At the RPBE//rev-vdW-DF2 level, the reaction Rh(cyclo[CCH2CH2CHCHCH2CH2CH])(Cp)* → Rh(Cp)* + cyclo[CCH2CH2CHCHCH2CH2CH]* on Rh(211) (remark: the barrier may be far too high, as the path may not begin at the reactant's lowest pose; only an estimate, as no saddle converged) shows a forward barrier E_a,fwd, referenced to the adsorbed reactant of 1.26 eV.
According to r2SCAN+rVV10, antiparallel bilayer SnSe2 with AbC AcB stacking (vertical pressure P_z = 1 GPa, site labels in bottom-up order, uppercase anions) (remark: not checked against measurements) has a van der Waals gap (distance between facing atomic planes) of 2.928 Å, a ΔV (top vacuum − bottom vacuum) of 25.5 mV, an interlayer shear mode of rigid layers of 19.9 cm^-1, a wavenumber of the rigid-layer breathing mode of 32.4 cm^-1, an atom-averaged electrostatic potential of the upper layer minus that of the lower layer of 28.0 mV and a transferred electron density Δn (bottom layer → top layer) of -0.71 ×10¹² cm⁻².
At the hybrid DFT (HSE06) level, an adatom of O on free-standing monolayer SnO (remark: not checked against measurements) shows a binding energy of the free neutral atom to the sheet (positive if bound) of 3.75 eV.
At the HSE06 ΔSCF on r2SCAN+rVV10 geometries level, a Si atom (in Cl3Si; bonded to 3 Cl, and to O of the surface) of reacted SiCl4 (split into Cl3Si (on O) and Cl (with no bond to the surface)) on AlN(10-10) fully covered with Al-OH and N-H groups (one OH per top Al, one H per top N) (adsorbed at a surface density of 1.08 × 10¹⁴ per cm²) (remark: its lab check passed, but had no case like this; the surface is metastable, as it has a lower form; other products may be lower) shows an E_B(Si 2p3/2) (adsorbate-free surface E_vac = 0, calibrated to one experimental line) of 107.86 eV.
According to CCSD(T)//ωB97X-D3(BJ), the gas-phase dissociative ionization e⁻ + IrO2 → IrO + O⁺ + 2 e⁻ (remark: not checked against measurements; some of this molecule's thresholds have a large triples correction; includes a large, rough spin-orbit shift; a ground state's spin is unsure) has a thermodynamic threshold (T = 0 K) of 19.23 eV.
According to r2SCAN+rVV10 on rev-vdW-DF2 geometries, an ordered monolayer of the thiol C12H26S (R-SH → RS* + H*, R = dodecyl, H* on a surface anion) on pristine (111) face of Cu2O (grafting density 4.84 molecules/nm², 3 per simulation cell) (remark: not checked against measurements; a non-stoichiometric surface may be more stable; the molecules pull a cation off the surface, and may etch it) has an energy of reaction per attached molecule starting from the unfunctionalised substrate and the gas (negative if downhill) of -2.68 eV.
At the HSE06 on r2SCAN+rVV10 geometries level, a 5-layer stack of BN in Ab Ba Cb Ba Ab stacking (registry given bottom first, anions in caps) (remark: not checked against measurements) shows a site-averaged electrostatic potential difference φ_2 − φ_1 (layers indexed bottom to top) of 19.0 mV, a site-averaged electrostatic potential difference φ_3 − φ_2 (layers indexed bottom to top) of -112.3 mV, a site-averaged electrostatic potential difference φ_4 − φ_3 (layers indexed bottom to top) of 112.3 mV and a site-averaged electrostatic potential difference φ_5 − φ_4 (layers indexed bottom to top) of -19.0 mV.
According to DFT (LDA), Sn-substituted rutile TiO2 (2 Sn_Ti per 8-f.u. cell) (one quasi-random cell, stress-free, space group P1, the ideal rutile cell's axes a ≤ b, single domain at 0 K and fixed strain) (remark: the same calculation in r2SCAN+rVV10 missed its lab check; functionals disagree on how polar it is; the cell is polar, so this may be a frozen ferroelectric's response; undoped rutile TiO2 comes out much too soft) has a lowest principal static k-value of 61.3, an intermediate principal static relative permittivity of 157 and a largest principal static dielectric constant of 254.
According to DFT (r2SCAN), an O atom (bonded to 2 In and 1 Ga at 1.82 to 2.10 Å) in a-InGaZnO (In:Ga:Zn = 1:3:2) (pristine, quenched model 1) (remark: such values missed their lab check; a learned potential made the glass) has a ¹⁷O quadrupole coupling C_Q (eQV_zz/h) of 5.35 MHz and a quadrupolar asymmetry parameter η_Q of 0.17.
According to ωB97M-V/SMD//B3LYP-D4, the aqueous cleavage of the Si-O bond of Si(OH)3-OH by acetic acid (3 additional explicit water molecules, 1 M etchant, associative mechanism) (remark: this method missed its lab check) has a Gibbs free energy of the reactant complex relative to the separated reactants at 25 °C of 15.7 kJ mol⁻¹, a G(TS1) − G(separated reactants) for Si–O bond formation with H transfer at 25 °C of 68.9 kJ mol⁻¹, a free-energy difference at 25 °C (first intermediate, an adduct, minus separated reactants) of 51.1 kJ mol⁻¹, a ΔG of the second intermediate vs. separated reactants (adduct, 25 °C) of 51.0 kJ mol⁻¹, a relative free energy of TS2 at 25 °C (Si-O cleavage, separated reactants taken as zero) of 62.6 kJ mol⁻¹ and a Gibbs free energy change from the separated reactants to the product complex at 25 °C of 29.1 kJ mol⁻¹.
According to r2SCAN-D4//rev-vdW-DF2, SiF4(cr) (1-formula-unit primitive cell of a hypothetical I-43m molecular crystal, packed as in the analogous Ge compound) (remark: the same calculation in rev-vdW-DF2 missed its lab check on differences between like compounds; melting and decomposition are ignored) has a log10(p_vap/Pa) at -175 °C of -7.6, a log10(p_vap/Pa) at -125 °C of -0.7, a log10(p_vap/Pa) at -75 °C of 2.7, a log10(p_vap/Pa) at 25 °C of 5.9 and an equilibrium sublimation temperature at p = 1 Torr of 187 K.
At the transition-state theory with Eckart tunneling on ωB97M-V//ωB97X-D3(BJ) level, the gas-phase protolysis Ru(EtCp)2 + HCOOH → Ru(EtCp)(HCOO) + EtCpH (EtCpH: 1-ethylcyclopentadiene) (remark: this method missed its lab check on rates) shows a log₁₀ reaction probability per collision (100 °C, high-pressure limit) of -30.0, a log₁₀ reaction probability per collision (200 °C, high-pressure limit) of -24.8, a log₁₀ reaction probability per collision (300 °C, high-pressure limit) of -21.4 and a log₁₀ reaction probability per collision (400 °C, high-pressure limit) of -18.9.
At the HSE06 ΔSCF on r2SCAN geometries level, N on O's site in HfZrO4 (Pc) (polar orthorhombic phase, Hf and Zr in alternate (001) planes, charge +1, on the O site with 2 Hf at 2.04 to 2.13 Å and 1 Zr at 2.17 Å, atom: N with 1 O at 1.54 Å, 2 Hf at 2.15 to 2.20 Å and 2 Zr at 2.29 to 2.91 Å, part of the defect) (remark: such values missed their lab check) shows a N 1s core-level shift with respect to N_O in the -1 charge state of 2.75 eV.
According to scalar-relativistic r2SCAN, an isolated neutral Al–I atom pair (lowest electronic state found, positive when I carries the partial positive charge) has an electric dipole moment μ(r = 0.6 Å) of 1.77 D, an electric dipole moment μ(r = 0.7 Å) of 4.82 D, an electric dipole moment μ(r = 0.8 Å) of 5.31 D, an electric dipole moment μ(r = 0.9 Å) of 4.92 D, an electric dipole moment μ(r = 1 Å) of 4.46 D and an electric dipole moment μ(r = 1.1 Å) of 4.08 D.
At the DFT (r2SCAN) level, the C11b MoSi2 (312) twin boundary (remark: not checked against measurements) shows an interfacial work of separation of 2.74 J/m2.
At the DD-PBE0 on HSE06 geometries level, Si on Al's site next to a vacancy of Al in alpha-Al2O3 (R-3c) (charge 0, spin 1, about C1 symmetry, nucleus: Al with 6 O at 1.82 to 1.99 Å, 1.94 Å from the atom with the most spin) (remark: the isotropic part lacks core polarization) shows a ²⁷Al Fermi contact coupling A_iso of -11.7 MHz and a ²⁷Al anisotropic hyperfine constant b (A∥ = a + 2b) of 0.67 MHz.
According to RPBE//r2SCAN+rVV10, the reaction Al* + 3 F* + 3 HCOOH(g) → Al vacancy + Al(HCOO)3(g) + 3 HF(g) at a top Al atom (originally bonded to 4 F and 2 O) on amorphous AlOF (in a rebuilt form of the surface, 1.39 nm² cell) (remark: r2SCAN+rVV10 missed its lab check on which materials etch; one site of one small amorphous model) has an energy change of the overall reaction per etched atom of 3.42 eV.
At the RPBE//rev-vdW-DF2 level, decomposition of surface-bound SiH3OC(CH3)(CHC(CH3)(O)) to adsorbed acetylacetonate and adsorbed SiH3 on ruthenium (10-15) (acac: acetylacetonate) (remark: it probably has a faster way to split; only an estimate, as no saddle converged; a reactant or product has no intact minimum) shows an energy of the activated complex relative to the reactant in the gas phase of 0.10 eV.
At the B2GP-PLYP-D3(BJ)//ωB97X-D3(BJ) level, gaseous ZrCp(OH) (name: (cyclopentadienyl)(hydroxo)zirconium) (remark: the singlet is spin-contaminated, so the true gap is probably about twice this) shows a relative electronic energy of the singlet (triplet = 0) of 0.14 eV.
According to DFT (r2SCAN), an In atom (with a share of the trapped electrons; neighbours O at 2.09, 2.23, 2.31 and 2.59 Å; nearest metal Zn at 2.50 Å; 4.33 Å from the defect) at interstitial H (charge -1; as a hydroxyl; nearest metals Ga at 2.5 Å, Zn at 2.6 Å, Ga at 2.6 Å, In at 2.8 Å and Ga at 3.0 Å) in amorphous InGaZnO4 (cooled at 270 K/ps) (remark: such values missed their lab check, which had only other elements; a learned potential made the glass; metals trap two of the electrons, and in HSE06 such forms are almost never as stable as charge +1; includes a lasting rearrangement of the glass) has an indium-115 quadrupolar coupling C_Q of -467 MHz and a quadrupolar asymmetry parameter η_Q of 0.18.
At the r2SCAN-D4//ωB97X-D3(BJ) level, gaseous RuMeF2⁻ (triplet, anion of: difluoro(methyl)ruthenium) (remark: the singlet is spin-contaminated, so the true gap is probably about twice this) shows a relative electronic energy of the singlet (triplet = 0) of 0.44 eV.
At the LDA on r2SCAN+rVV10 geometries level, an unsupported w-ZnO(11-20) film (P6_3mc, 10 cation layers) (H2O adsorbed on both faces, 1 per 29 Å² on each) (remark: the same calculation in r2SCAN+rVV10 missed its lab check) shows a γ_surf (mean of both faces, relative to the crystal and free H2O at 0 K) of 0.30 J/m2 and a reaction energy per H2O taken up by the bare film (negative if exothermic) of -1.660 eV.
According to r2SCAN+rVV10, tetragonal (P42/nmc) Hf0.5Zr0.5O2 with Mg on 3.12% of the cation sites and compensating vacancies on 1.56% of the O sites (clamped to the polar phase's (111) plane at -1% biaxial strain, in its own lowest orientation, one quasi-random Zr16Hf15MgO63 cell) (remark: the tetragonal cell is distorted, and is tetragonal only on average) has an effective coordination number of magnesium of 4.8, a mean bond length around Mg of 2.060 Å, an effective coordination number of hafnium of 6.6, a mean bond length around Hf of 2.128 Å, an effective coordination number of zirconium of 6.7 and a mean bond length around Zr of 2.150 Å.
According to HSE06 on r2SCAN geometries, an O atom (bonded to 3 In and 1 Ga; 3.17 Å from the defect) at an O vacancy (charge 0; the missing O was bonded to 4 In; nearest metals In at 1.7 Å, In at 2.3 Å, In at 2.6 Å, In at 2.7 Å and Ga at 3.4 Å) in a-InGaZnO (In:Ga:Zn = 10:1:1) (remark: such values missed their lab check; a learned potential made the glass; it may ionize in a larger cell) has a ¹⁷O quadrupole coupling C_Q (eQV_zz/h) of 2.36 MHz.